DFT results

AlMe2Cl adsorbed on bare α-Al2O3(1-102), molecularly adsorbed at 0.82 per nm²
functional: r²SCAN+rVV10
shortest interfacial Cl-Al bond, adsorbate Cl to substrate Al: 2.33 Å
shortest interfacial C-Al bond, adsorbate C to substrate Al: 2.12 Å
shortest interfacial Al-O bond, adsorbate Al to substrate O: 1.91 Å
maximum adsorption-induced Al–Cl bond length change: 0.252 Å
maximum adsorption-induced Al–C bond length change: 0.204 Å

atomic Cl adsorbed on Al-terminated θ-CuAl2(001) precovered with 10.9 N per nm², 1.46 nm² surface supercell
functional: rev-vdW-DF2
remark: the surface itself rearranges; may include a further rebuilding of the surface
nearest-neighbour Cl_ads–Al_surf distance: 2.35 Å